Crystal, Symmetry, Case, Functional, Independent-particle refractive index in the long-wavelength limit, Zero-frequency birefringence at the independent-particle level
Tc5ZnGa3Si6, P1, "gap: G0W0, wavelength: 589, thickness: 500", "r2SCAN with independent particles and G0W0's gap, at long wavelengths", 4.87, 0.568
ZnSnS2, Pnma, "gap: HSE06, wavelength: 589, thickness: 500", "r2SCAN with independent particles and HSE06's gap, at long wavelengths", 2.76, 0.035